Ru (space group Fm-3m, cubic), (100) equi-biaxial tensile straining with free Poisson relaxation perpendicular to the plane by DFT-PBEsol (remark: past the first instability in r2SCAN) → in-plane Cauchy stress (σ1 + σ2)/2 under 6% biaxial strain 26.2 GPa, in-plane Cauchy stress (σ1 + σ2)/2 under 8% biaxial strain 31.9 GPa, in-plane Cauchy stress (σ1 + σ2)/2 under 10% biaxial strain 35.3 GPa, in-plane Cauchy stress (σ1 + σ2)/2 under 11.3% biaxial strain 36.1 GPa, in-plane Cauchy stress (σ1 + σ2)/2 under 12% biaxial strain 36.1 GPa, in-plane Cauchy stress (σ1 + σ2)/2 under 12.5% biaxial strain 35.5 GPa
hexagonal La2O3, C replacing La, overall spin moment 0 μB when the defect charge is +1, 1 μB when it is 0 by HISS (remark: one charge is never the lowest (negative U)) → total mass-weighted distortion ΔQ (+1/0) 3.40 amu^½ Å, peak atomic displacement for the +1/0 charge-state pair 0.19 angstrom
bare (0001)-oriented cobalt surface, Cl atom (bonded to 3 Co of the surface; one of 2 alike) of the adsorbed product of the step SiH2Cl* → SiH2* + Cl* (earlier: SiH2Cl2 dissociates at its bond to Cl), adsorption density 1.19 nm⁻² by PBEsol ΔSCF on r²SCAN+rVV10 geometries (remark: its lab check passed, but had no case like this; the product may have lower forms) → Cl 2p3/2 binding energy (referenced to the Fermi level, calibrated to one measured line) 198.67 eV
Ta (space group Im-3m, cubic), Ti replacing Ta at a ⟨100⟩ dislocation of edge character, b = ⟨100⟩, line direction ⟨011⟩, slip plane (011), defect spacing of 9.3 Å along the line by DFT-PBEsol → dNN(Ti) at the dislocation core 2.63 angstrom, Löwdin Q(Ti), core site 0.24 e, lowest-energy site to core center distance 1.3 angstrom, ΔV/V (Voronoi) of its most favorable site in the clean core -9.6 %
C-doped InSb (F-43m, 2.3×10²⁰ cm⁻³, 1.56% of Sb sites substituted), periodic dopant array, charge state q = 0, cell fixed to the undoped r2SCAN+rVV10 lattice, no SOC by LAK on r²SCAN geometries (remark: not checked against measurements) → penetration of the Fermi level into the valence band 0.119 eV, depth of the Fermi level below the CBM 0.329 eV
zinc-blende SiC, B replacing C complexed with B replacing C, 3C polytype, charge +1, spin 1/2, about Cs symmetry, nucleus: C with 4 Si at 1.89 to 1.90 Å, 2.97 Å from the atom with the most spin by DD-PBE0 on HSE06 geometries (remark: probably depends on the cell's size) → carbon-13 contact hyperfine coupling 17.9 MHz, dipolar part of the ¹³C hyperfine interaction, (A∥ − A_iso)/2 11.0 MHz, net unpaired spin inside the atomic Voronoi polyhedron 0.106 electrons
bare Rh(111), ordered monolayer of the thiol C2H6S (R-SH → RS* + ½ H2, R = ethyl), 4.02 molecules per nm², 1 per cell by optB88-vdW on rev-vdW-DF2 geometries (remark: not checked against measurements) → reaction energy per molecule relative to the uncoated surface and gas-phase molecules (negative = favorable) -2.05 eV
AlN, Li replacing Al complexed with Ge replacing Al, charge +1, spin 1, about C1 symmetry, nucleus: Al with 4 N at 1.86 to 1.90 Å, 4.61 Å from the atom with the most spin by DD-PBE0 on HSE06 geometries (remark: the ground state is unsure; the isotropic part lacks core polarization) → a_iso(²⁷Al) -13.9 MHz, axial part b of the aluminum-27 hyperfine interaction (A∥ = A_iso + 2b) 0.61 MHz